DFT results

| crystal | space group | system | functional | remark | energy difference ΔE with respect to the P4mm phase [meV atom⁻¹] |
|---|---|---|---|---|---|
| cubic TiSrO$_3$ | Pm$\bar{3}$m | - | WC | doubtful: it includes the strain energy of another functional's geometry | 0.21 |
| cubic perovskite TiBaO$_3$ | - | - | PBEsol | - | 3.94 |
| cubic perovskite TiPbO$_3$ | - | started as Pm-3m | r2SCAN | doubtful: it includes the strain energy of another functional's geometry | 27.54 |